First-principles data

1. amorphous InGaZnO_x (In/Ga/Zn molar ratio 1/3/2), Zn atom (bonded to 4 O; 3.05 Å from the defect) at interstitial H (charge -1; as H on metal; nearest metals Zn at 1.8 Å, In at 1.8 Å, Ga at 2.6 Å, Zn at 2.9 Å and Zn at 3.0 Å): r2SCAN (remark: not checked against measurements; a learned potential made the glass; usually not the lowest form at this charge; without the cell's charged background, about 0.2 eV higher per unit of positive charge; with the core hole its sign may differ) Zn 1s BE shift (initial state only) vs. mean Zn BE of the defect-free film 0.16 eV, initial-state Zn 1s core-level binding energy shift relative to the same atom in the defect-free structure 0.00 eV
2. gas-phase formation of Ta(NH2NH)Br4 and HBr from TaBr5 and N2H4 by protonolysis: r2SCAN-D4//ωB97X-D3(BJ) (remark: the same calculation in ωB97M-V missed its lab check on transition metals' reaction enthalpies) enthalpy of reaction at 298 K -29.0 kJ mol⁻¹
3. free pair of neutral carbon and technetium atoms, lowest state found, φ defined by V(r) = (Z_1Z_2e²/4πε_0r)φ(r): scalar-relativistic r2SCAN (remark: not checked against measurements) screening function at r = 0.15 Å 0.345, screening function at r = 0.2 Å 0.270, screening function at r = 0.25 Å 0.216, screening function at r = 0.3 Å 0.171, screening function at r = 0.35 Å 0.136, screening function at r = 0.4 Å 0.109
4. bare RuAl(110), surface Ru atom (bonded to 6 Al and 4 Ru, and to N of the adsorbate; 0.2 Å above the adsorbate-free surface's top heavy atom) beside reacted N2O (split into N2 (on Ru) and O (on Al and Ru)), coverage 1.00 per nm²: r2SCAN ΔSCF on r2SCAN+rVV10 geometries (remark: its lab check passed, but had no case like this; other products may be lower) Ru 3d5/2 BE shift from the substrate signal 0.47 eV, initial-state component of the Ru 3d5/2 binding energy shift with respect to the substrate line 0.42 eV, final-state term of ΔE_B(Ru 3d5/2) relative to the substrate peak 0.05 eV
5. Au (Fm-3m), Ti on Au's site: RPBE (remark: the same calculation in PBEsol missed its lab check) relaxation volume ΔV_rel -1.9 Å3, dE_f/dε for biaxial strain in the (111) plane, tension positive 8 meV/%, strain derivative of the defect formation energy under uniaxial tension along [100] 1 meV/%
6. amorphous InGaZnO_x (In/Ga/Zn molar ratio 1/1/4), Zn atom (bonded to 4 O at 1.92 to 2.06 Å), pristine, quenched model 4: LAK on r2SCAN geometries (remark: such values missed their lab check; a learned potential made the glass) C_Q (e²qQ/h) of ⁶⁷Zn -19.6 MHz
7. Ni/Si-terminated NiSi(111) with one Ni atom 1.7 Å below the surface replaced by Pd, unit cell with b < a < c: r2SCAN+rVV10 on rescaled rev-vdW-DF2 geometries (remark: the same calculation in rev-vdW-DF2 missed its lab check on pure metals) reaction energy for substituting Pd for Ni, consuming solid Pd and forming ferromagnetic solid Ni 0.18 eV, segregation energy relative to the equivalent site 4.0 Å below the surface (negative if this site is favored) -0.09 eV
8. amorphous InGaZnO_x (In/Ga/Zn molar ratio 5/1/6), O atom (bonded to 2 In and 2 Zn; 3.75 Å from the defect) at an O vacancy (charge +2; the missing O was bonded to 2 In and 2 Zn; nearest metals Zn at 2.0 Å, Zn at 2.4 Å, In at 2.4 Å, In at 2.7 Å and Zn at 3.0 Å): r2SCAN (remark: not checked against measurements; a learned potential made the glass; without the cell's charged background, about 0.2 eV higher per unit of positive charge; with the core hole its sign may differ) O 1s BE shift (initial state only) vs. mean O BE of the defect-free film -0.19 eV, initial-state O 1s core-level binding energy shift relative to the same atom in the defect-free structure 0.07 eV
9. gaseous CrO2Br, name: bromodioxochromium: ωB97X-D3(BJ) Cr Hirshfeld charge 0.74 e, Hirshfeld charge on each O atom -0.30 e, Br Hirshfeld charge -0.14 e, Cr Hirshfeld spin population 1.16, Hirshfeld ρ_s per O atom -0.07, Br Hirshfeld spin population -0.01
10. AlN (wurtzite), Ca content 8.33% and Si content 8.33% of cation sites, film orientation (0001), -1% biaxial strain, Al40Ca4Si4N48 simulation cell, one quasi-random structure: r2SCAN+rVV10 effective coordination number around Al 3.9, mean Al bond length 1.883 Å, effective coordination number around Ca 4.0, mean Ca bond length 2.210 Å, effective coordination number around Si 3.9, mean Si bond length 1.780 Å
11. zinc-blende AlAs (F-43m), H on As's site, charge +2, H relaxed off the site, no free-carrier scattering, 1e20 defects/cm³: PBEsol (partly with r2SCAN force constants) + T-matrix and Boltzmann transport (remark: the same calculation in r2SCAN missed its lab check on dopants that give free carriers; the defect's scattering is probably a little low) avg. phonon-defect relaxation rate 1/τ_def (f = 0.5 THz) 0.16 ns⁻¹, avg. phonon-defect relaxation rate 1/τ_def (f = 1 THz) 3.0 ns⁻¹, avg. phonon-defect relaxation rate 1/τ_def (f = 1.5 THz) 23 ns⁻¹, avg. phonon-defect relaxation rate 1/τ_def (f = 2 THz) 120 ns⁻¹, avg. phonon-defect relaxation rate 1/τ_def (f = 3 THz) 110 ns⁻¹, avg. phonon-defect relaxation rate 1/τ_def (f = 4 THz) 110 ns⁻¹
12. NbI4 (Cmc2_1): optB88-vdW//rev-vdW-DF2 (remark: not checked against measurements) Gibbs free energy of formation at 200 °C from solid Nb and I2 gas at 1 bar (harmonic approximation) -0.540 eV/atom, Gibbs free energy of formation at 300 °C from solid Nb and I2 gas at 1 bar (harmonic approximation) -0.477 eV/atom, Gibbs free energy of formation at 400 °C from solid Nb and I2 gas at 1 bar (harmonic approximation) -0.414 eV/atom